magnesium pyrovanadate (Mg₂V₂O₇) (space group C2/m), (110)-oriented surface, 15.1 Å thin film by HSE => IP 8.55 eV
La₃YGa₄ (space group P4/mmm) by vdW-DF2 => density of states N(E) averaged over approximately EF ± 0.4 eV 0.708 states/eV per atom
HfSn2GeO8 (space group P-4m2), neutral O vacancy (next to 1 Ge and 2 Sn), 24-atom cell, from the pure elements by WC (remark: doubtful: it includes the strain energy of another functional's geometry) => E_f 3.86 eV
TiRuRhZn (space group P4mm), (110) surface, 8.6 Å film by TM (remark: doubtful: it includes the strain energy of another functional's geometry) => surface energy 2.56 J/m^2
(110) VMo surface (space group Pm3̄m), 8.6 Å thin film by r²SCAN => mean nearest-neighbour distance 2.587 Å, geometric slab thickness excluding atomic radii 6.450 Å, shortest interatomic distance 2.553 Å
Mg3Cd2Zn3O8 (space group Cm), N substituting for O (site 4 of 8), 1 in 16 by HSE => computed largest spacing between adjacent energy levels near the Fermi level 1.965 eV, computed HOMO-LUMO energy gap ΔEHL 1.965 eV, total spin magnetic moment of the cell 1 μB, largest local magnetic moment (spin contribution) 0.648 μB
(110) Sr₂CaMg₃ surface (space group P4/mmm), 8.6 Å thin film by HSEsol (remark: doubtful: it includes the strain energy of another functional's geometry) => surface energy 0.56 J/m^2
WCo3Al2 (space group P4/mmm), (110) surface, 7.7 Å film by optPBE-vdW => computed Eg 0.00 eV
BaGeAs2O8 (space group C2/m), neutral O vacancy (site 3 of 3), 36-atom cell, from the pure elements by r²SCAN (remark: doubtful: two programs disagree under PBEsol) => E_f 3.07 eV
(112̄0) CsPbTlBr₆ surface (space group P312), 11.3 Å thin film by r²SCAN => electron affinity 4.84 eV
(001) Sr₃Pt₄Ge₂ surface (space group C2/m), 8.5 Å thin film by GGA-PBEsol => vacuum work function 3.71 eV
KLaSSe (space group R3m) by GGA-PBEsol => average electron effective mass 0.65 m₀